First-principles data

At the r2SCAN + T-matrix and Boltzmann transport level, a Cr-for-Zn substitution in ZnO (defect conc. 1E20/cm3, q = +1, 3 unpaired e⁻, directional avg., excl. free-carrier scattering) (remark: this method missed its lab check on dopants that give free carriers; the defect's scattering is probably a little low; leaves out scattering by the defect's spin or reorientation) shows a κph at room temperature for a 20 nm phonon-boundary scattering length of 9.81 W/(m K), a κph at room temperature for a 100 nm phonon-boundary scattering length of 17.7 W/(m K) and a κph at room temperature for a 1000 nm phonon-boundary scattering length of 26.3 W/(m K).
At the HSE06 (partly with r2SCAN force constants) + T-matrix and Boltzmann transport level, a Rh-for-Si substitution in beta-Si₃N₄ (q = +1, without phonon-carrier scattering, orientational average) (remark: the same calculation in r2SCAN missed its lab check on dopants that give free carriers; the defect's scattering is probably a little low; may not be converged in the phonon mesh; rough, as it's largely extrapolated to long waves; this method makes the pure crystal's conductivity far too high) shows a 300 K lattice thermal conductivity at a defect density of 1E21 cm-3 of 21.0 W/(m K).
According to r2SCAN + T-matrix and Boltzmann transport, a Co-for-Al substitution in AlN (orientation-averaged, defect charge +1, spin moment 5 μB, neglecting scattering by free electrons and holes) (remark: this method missed its lab check on dopants that give free carriers; the defect's scattering is probably a little low; leaves out scattering by the defect's spin or reorientation) has a lattice thermal conductivity κL (300 K, 1e17 defects/cm³) of 344 W/(m K), a κ_lat(300 K) at a defect concentration of 1×10¹⁸ cm⁻³ of 340 W/(m K), a κph (T = 300 K, n_def = 1 × 10¹⁹ cm⁻³) of 305 W/(m K), a kph (300 K, defect conc. 1e20 cm⁻³) of 189 W/(m K) and a 300 K lattice thermal conductivity at a defect density of 1E21 cm-3 of 74.9 W/(m K).
At the HSE06 (partly with r2SCAN force constants) + T-matrix and Boltzmann transport level, a Pb-for-Ga substitution in ZnInGaO₄ (space group R3m) (orientationally averaged, ordered configuration, +1 charge state, without scattering by free carriers) (remark: the same calculation in r2SCAN missed its lab check on dopants that give free carriers; the defect's scattering is probably a little low; the real, disordered material conducts heat much less well) shows a lattice thermal conductivity κL (300 K, 1e17 defects/cm³) of 24.6 W/(m K), a κ_lat(300 K) at a defect concentration of 1×10¹⁸ cm⁻³ of 24.5 W/(m K), a κph (T = 300 K, n_def = 1 × 10¹⁹ cm⁻³) of 23.5 W/(m K), a kph (300 K, defect conc. 1e20 cm⁻³) of 18.8 W/(m K) and a 300 K lattice thermal conductivity at a defect density of 1E21 cm-3 of 10.4 W/(m K).
At the HSE06 (partly with r2SCAN force constants) + T-matrix and Boltzmann transport level, a Pb-for-Ga substitution in GaN (q = -1, without phonon-carrier scattering, orientational average) (remark: the same calculation in r2SCAN missed its lab check on dopants that give free carriers; the defect's scattering is probably a little low) shows a lattice thermal conductivity κL (300 K, 1e17 defects/cm³) of 236 W/(m K), a κ_lat(300 K) at a defect concentration of 1×10¹⁸ cm⁻³ of 221 W/(m K), a κph (T = 300 K, n_def = 1 × 10¹⁹ cm⁻³) of 169 W/(m K) and a kph (300 K, defect conc. 1e20 cm⁻³) of 76.6 W/(m K).
According to PBEsol (partly with r2SCAN force constants) + T-matrix and Boltzmann transport, a Sc-for-Al substitution in corundum (Al₂O₃) (1 × 10²⁰ cm⁻³ defects in the -1 charge state, 1 unpaired electron each, excluding scattering by free carriers) (remark: the same calculation in r2SCAN missed its lab check on dopants that give free carriers; the defect's scattering is probably a little low; leaves out scattering by the defect's spin or reorientation; sensitive to a small gap between the defect's levels) has a κL (⊥ c, 300 K) of 31.1 W/(m K) and a lattice thermal conductivity along the c axis at room temperature of 31.4 W/(m K).
At the PBEsol (partly with r2SCAN force constants) + T-matrix and Boltzmann transport level, Na on C's site in 4H-SiC (space group P63mc) (4H polytype, hexagonal (h) C site, charge +2, 1 unpaired electron, Na relaxed off the site, like an interstitial beside a vacancy, no free-carrier scattering, 1e20 defects/cm³, averaged over directions) (remark: the same calculation in r2SCAN missed its lab check on dopants that give free carriers; leaves out scattering by the defect's spin or reorientation; may not be converged in the phonon mesh; from a small supercell, whose images affect the defect strongly; rough, as a distortion around the defect is nearly unstable; sensitive to a small gap between the defect's levels) shows a κ_lat at room temperature with the defects modeled as pure mass disorder of 393 W/(m K).
According to r2SCAN + T-matrix and Boltzmann transport, a W-for-Ga substitution in alpha-Ga₂O₃ (space group R3̄c) (q = +3, without phonon-carrier scattering, orientational average) (remark: this method missed its lab check on dopants that give free carriers; the defect's scattering is probably a little low) has a lattice thermal conductivity κL (300 K, 1e17 defects/cm³) of 16.3 W/(m K), a κ_lat(300 K) at a defect concentration of 1×10¹⁸ cm⁻³ of 16.3 W/(m K), a κph (T = 300 K, n_def = 1 × 10¹⁹ cm⁻³) of 15.6 W/(m K), a kph (300 K, defect conc. 1e20 cm⁻³) of 12.3 W/(m K) and a 300 K lattice thermal conductivity at a defect density of 1E21 cm-3 of 6.41 W/(m K).